First-principles data

[LDA] PtSeS (space group P3m1, trigonal) (remark: doubtful: it includes the strain energy of another functional's geometry): ΔE_mix vs. P-3m1 PtS2 and P-3m1 PtSe2 = 14.22 meV atom⁻¹
[PET-OMat-S (machine-learned potential)] Pt2Se3S (space group P-3m1) (remark: doubtful: it includes the strain energy of another functional's geometry): ΔE_mix vs. P-3m1 PtS2 and P-3m1 PtSe2 = 9.310 meV atom⁻¹